Within HSE06, Cu3AlS4 (I-42m) is found to have a volume per atom of 18.1 Å^3/atom. Within PBEsol, Ca4YScS6 (C2/m) is found to have a bulk modulus of 74 GPa. Within r²SCAN+rVV10, LuSeO3F (P2_1/m) (with the lattice vectors of InSeO3F) is found to have a calculated E_g (direct) of 4.043 eV. Within PBEsol, YCuOTe (P4/nmm) (remark: without LO-TO splitting) is found to have a top zone-centre optical mode of 489 cm-1. Pt5Al (P-62m) was studied in HSE06, where its volume per atom equals 14.9 Å^3/atom. Within rev-vdW-DF2, Mo3Te5Se (R3) (remark: doubtful: the gap is so narrow that the bands may be inverted) is found to have a reciprocal of the direction-averaged inverse hole effective mass of 0.548 m₀. RbCdCl3 (P6_3/mmc) (+1.5% biaxial strain in (10-10), no Poisson relaxation) was studied in HSE06, where its average distance from each atom to its closest neighbor equals 2.847 Å, its shortest Cl–neighbor distance in the first coordination shell equals 2.642 Å and its distance from chlorine to the furthest atom in its first coordination sphere equals 2.648 Å. Within vdW-DF3-opt1, Rh (R-3m) is found to have a calculated E_gap of 0.00 eV. In the lab, Rh (Fm-3m) shows a band gap of 0 eV (a metal, no gap). Within r²SCAN, CaScPt2Ga2 (P-3m1) is found to have a DOS within ~0.2 eV of E_F of 0.531 states/eV per atom, an unscreened plasma energy averaged over polarisation directions of 5.196 eV, a Drude plasma frequency for light polarized in the basal plane of 5.753 eV, an intraband plasma frequency ω_p (E ∥ c) of 3.849 eV, a bulk resistivity × MFP, directional mean of 11.56 10⁻¹⁶ Ω m² and an in-plane ρλ product of 9.591 10⁻¹⁶ Ω m². Within rev-vdW-DF2, TeAsBr (P3m1) is found to have a volume per atom of 28.7 Å^3/atom. rock-salt TiC (Fm-3m) (+1.5% uniaxial strain along [001], other dimensions held) was studied in r²SCAN, where its electrical resistivity at 300 K equals 12.8 μΩ-cm. In experiments on unstrained TiC (cubic (A1), Fm-3m), the resistivity is 68 μΩ cm. TeSe3O8 (Ama2) was studied in SCAN+rVV10, where its volume per atom equals 14.7 Å^3/atom. Y3ScAg6 (Amm2) was studied in PET-MAD-S 1.6 (machine-learned potential), where its ΔE_f equals -0.29 eV atom⁻¹. Within SOGGA, ordered Hf0.75Zr0.25 (Pm-3m) is found to have a DOS within ~0.2 eV of E_F of 1.452 states/eV per atom and a mean Fermi velocity ⟨v_F⟩ of 4.136 10⁵ m/s. K2HSI (P2_1/m) was studied in PBEsol, where its electron effective mass equals 0.35 m₀. Mg4As2O (I4/mmm) was studied in LDA, where its calculated E_g (direct) equals 1.513 eV.